Formula	Space group	System	Theory	Result
TiMoPbC	P6₃mc, #186	-	mTASK	DOS near EF (about ±0.2 eV) 0.317 states/eV per atom
TiNiAl4	F222	-	DFT-HSE06	DOS near EF (about ±0.2 eV) 0.423 states/eV per atom
Mg5Sn3	P4/mmm	on the lattice of Cd5Sn3	MS2	DOS near EF (about ±0.2 eV) 0.451 states/eV per atom
Cu4In2SnSb	Pm	-	DFT-r2SCAN	DOS near EF (about ±0.2 eV) 0.319 states/eV per atom
LaAuGa2Al4	P4/mmm	-	DFT-PBEsol	DOS near EF (about ±0.2 eV) 0.248 states/eV per atom; Hill-averaged shear modulus GH 46.81 GPa; Hill Young's modulus EH 119.8 GPa; C11 131.3 GPa; C12 64.05 GPa; C13 69.91 GPa
Cr₄BC	I422, #97	+1.6% biaxial strain parallel to (001), zero out-of-plane strain	M11-L	DOS near EF (about ±0.2 eV) 0.756 states/eV per atom
Rh₃NiAl₆	Amm2, #38	-	rev-vdW-DF2	DOS near EF (about ±0.2 eV) 0.447 states/eV per atom
Fe₂Pt₃Ni₂	Cm, #8	-3% (010) biaxial strain	DFT-PBEsol	DOS near EF (about ±0.2 eV) 1.024 states/eV per atom; spin polarization near EF -42.54 %; maximum local spin moment 2.858 μB; energy relative to the unstrained structure 31.40 meV atom⁻¹; ⟨σ∥⟩ (tension positive) -12.32 GPa
Fe₂InSe₂	I4/mmm, #139	-	DFT-PBEsol	DOS near EF (about ±0.2 eV) 0.582 states/eV per atom; spin polarization near EF 9.13 %; maximum local spin moment 2.552 μB; magnetocrystalline anisotropy energy (positive for an easy axis) 0.125 meV atom⁻¹; magnetocrystalline anisotropy energy density (positive for an easy axis) 1.054 MJ/m³; orbital part of the moment on the most strongly magnetic element 0.077 μB
Nb₅Mo₄	P3̄m1, #164	-	HISS	DOS near EF (about ±0.2 eV) 0.579 states/eV per atom
TiNb₂	Cmcm, #63	-2% (100) biaxial strain	r2SCAN+SOC	DOS near EF (about ±0.2 eV) 1.356 states/eV per atom
Ni2PtAl3	P3m1	-	rVV10	DOS near EF (about ±0.2 eV) 0.531 states/eV per atom